Simulation summary

Formula	Space group	Theory	Formation energy [eV/atom]
FeO4ScSr	Pmn21	r²SCAN+U+rVV10	-2.7
Np2O2Te	I4/mmm	PBE	-2.2